Co2Nb3Ge4 (C2/m) was studied in DFT (LDA), where its net magnetic moment equals 0.07 μB per atom.

hexalithium uranate (R-3) was studied in DFT-PBEsol, where its formation energy equals -2.43 eV per atom.